DFT results

Task: estimate the HSE06 result for the point defect Au_Ga in cubic gallium(III) arsenide (q = +1, S = 3/2, approximately C_3v symmetry) (remark: the ground state is unsure).
Answer: net spin on all the As atoms 2.21 electrons, net spin on all the Au atoms 0.44 electrons and net spin on all the Ga atoms 0.35 electrons

Q: What does PBEsol on HSE06 geometries give for the (As_N–Zn_Ga) defect complex in alpha-gallium(III) nitride (net charge 0, electron spin 1/2, roughly Cs local symmetry)?
A: The net spin on all the As atoms is 0.39 electrons, the net spin on all the Ga atoms is 0.07 electrons, the net spin on all the N atoms is 0.44 electrons and the net spin on all the Zn atoms is 0.10 electrons.